DFT results

monoclinic hafnium(IV) oxide, N_O-N_O associate, defect charge +2, O site with CN = 3, C1 point symmetry by HSE06 at r2SCAN's lattice (remark: the ground state's spin is unsure) -> nitrogen–nitrogen bond distance in the defect centre 1.260 Å